r²SCAN run on TiMoGe4 (Pmn21) finished: mean distance from Mo to its 9 nearest neighbours = 2.689 Å
GGA-PBEsol run on trigonal VNiSi (P3m1, trigonal), germanium on the silicon site (next to 4 Ni), on 1 of 12 sublattice sites finished: density of states within about 0.4 eV of the Fermi level = 0.763 states/eV per atom, spin polarisation near the Fermi level = -2.45 %, net spin moment of the cell = 3.466 μB, largest spin moment on one atom = 0.454 μB
vdW-DF-C09 run on indium monoselenide, two-dimensional (2D) nanosheet finished: mean electron mass = 0.18 m_e
N12 run on SiSn (P2/m) finished: density of states within about 0.4 eV of the Fermi level = 0.131 states/eV per atom
r2SCAN+rVV10 run on orthorhombic dimanganese boride (010) surface (Fddd, orthorhombic), slab thickness = 3.5 Å (remark: doubtful: it includes the strain energy of another functional's geometry) finished: surface energy = 2.49 J/m2
GGA-PBEsol run on monoclinic SrSiF (C2/m, monoclinic) (remark: doubtful) finished: mean electron mass = 0.29 m_e
GAM run on CuAg2InP2O8 (C2/m) (remark: doubtful: it includes the strain energy of another functional's geometry) finished: energy of formation = -1.44 eV/atom
r²SCAN run on BiO2 (C2/c), (001) surface, 6.6 Å film finished: work function = 5.33 eV
r²SCAN run on trigonal ordered Zr0.5Ti1.5CS (P3m1, trigonal), neutral vacancy on the sulfur sublattice (next to 6 Ti), supercell of 32 atoms finished: density of states within about 0.4 eV of the Fermi level = 0.351 states/eV per atom
HSE run on trigonal SrIr2P2 (P3_2, trigonal), platinum on the iridium site (site 2 of 2), on 1 of 18 sublattice sites finished: substitution energy = 0.57 eV
LDA run on VCr2 (I4/mmm), (001) surface, 4.3 Å film (remark: doubtful) finished: net moment = 0.99 μB/atom
r²SCAN run on CsCl-type MnPd, lead on the manganese site, on 1 of 16 sublattice sites finished: density of states within about 0.4 eV of the Fermi level = 0.477 states/eV per atom, spin polarisation near the Fermi level = -3.76 %, net spin moment of the cell = 4.159 μB, largest spin moment on one atom = 4.310 μB
r²SCAN run on tetragonal IrCo2Al (110) surface (P4/mmm, tetragonal), slab thickness = 9.2 Å finished: net moment = 1.02 μB/atom
LDA run on hexagonal La6In2Sb (10-10) surface (P-62m, hexagonal), slab thickness = 7.5 Å (remark: doubtful: it includes the strain energy of another functional's geometry) finished: surface energy = 0.99 J/m2
optB88-vdW run on hexagonal Pt12HfIn7 (P-6m2, hexagonal), near pair finished: density of states within about 0.4 eV of the Fermi level = 0.268 states/eV per atom
PET-OMat-S (machine-learned potential) run on cubic HfCoNiIn (F-43m, cubic) finished: shear modulus (Hill average) = 58.85 GPa, Young's modulus (Hill average) = 155.3 GPa, elastic constant C11 = 190.4 GPa, elastic constant C12 = 120.4 GPa, elastic constant C44 = 83.28 GPa, Poisson's ratio (Hill average) = 0.320
HSE run on triclinic ordered PtTeSe1.5S2.5 (P1, triclinic) (remark: doubtful: it includes the strain energy of another functional's geometry) finished: energy of mixing from PtTeSe4 and PtTeS4 in the C2/m structure = -0.135 meV/atom
LDA run on cubic TiVMoCo (F-43m, cubic) (remark: doubtful: it includes the strain energy of another functional's geometry) finished: energy of formation = -0.21 eV/atom
HSE12s run on hexagonal Ca5Pb3 (P6_3/mcm, hexagonal), gallium on the lead site, on 1 of 12 sublattice sites finished: density of states within about 0.4 eV of the Fermi level = 0.470 states/eV per atom
GGA-PBEsol run on monoclinic Hf3C2O (C2/m, monoclinic) finished: volume = 12.0 Å³/atom
mTASK run on orthorhombic TiSi2C3 (010) surface (Imm2, orthorhombic), slab thickness = 9.6 Å finished: ionization energy = 5.46 eV
LDA run on CoPtSi (F-43m), neutral Si-on-Pt antisite, 24-atom cell, from the pure elements finished: defect formation energy = 1.25 eV
HSE run on Zn5S2SeTe2 (R3m), (11-20) surface, 8.1 Å film finished: calculated smallest direct gap = 2.822 eV
HSE run on La2Zn2In (P4/mbm) finished: density of states within about 0.4 eV of the Fermi level = 0.667 states/eV per atom